Calculations on a Sr/β-Ga₂O₃(100) Schottky contact with r2SCAN with HSE06 band edges (remark: this method failed its lab check) yield a Schottky barrier to the conduction band of 0.09 eV and a Schottky barrier to the valence band of 4.10 eV.

With r2SCAN+rVV10 with HSE06 band edges, we obtain for olivine-structured BeAl₂O₄(100) covered by Ni(001) a Schottky barrier to the conduction band of 4.79 eV.

Calculations on a Zr₂Cu/H-terminated diamond(110) Schottky contact with r2SCAN with HSE06 band edges (remark: this method failed its lab check) yield a Schottky barrier to the conduction band of 4.60 eV and a Schottky barrier to the valence band of 0.70 eV.

With r2SCAN with HSE06 band edges, we obtain for a ScAg₄/H-terminated diamond(001) Schottky contact (remark: this method failed its lab check) a Schottky barrier to the conduction band of 4.58 eV and a Schottky barrier to the valence band of 0.72 eV.